Computed values

According to BEEF-vdW, Ni7Cu3 (space group C2/m) has a magnetic moment of 0.34 μB per atom. In experiments on Cu0.3Ni0.7 (alloy), the saturation moment per atom is 0.17 μB (150 K, 23.4 nm thick film, at 4.5 kOe, polarized neutron reflectometry). According to HSEsol, MgMnRu2 (space group R-3m) has a magnetic moment of 0.33 μB per atom. According to v2-sregTM, Ni₃Pd₂Mn₂ (space group No. 12) has a magnetic moment of 1.43 μB per atom. At the r2SCAN level, Al₄AgNiCo₂ (space group No. 25) shows a magnetic moment of 0.22 μB per atom. According to r2SCAN, In₅FeY (space group No. 123) (remark: not the ground state) has a magnetic moment of 0.29 μB per atom. According to r2SCAN, CoRuAcO₆ (space group No. 149) (ε_biax = -3% in the (10-10) plane, all other strains zero) has a magnetic moment of 0.22 μB per atom. According to PBEsol, CaRhF6 (space group R-3) has a magnetic moment of 0.12 μB per atom. According to LDA, NiPdPtFe (space group No. 10) has a magnetic moment of 1.08 μB per atom.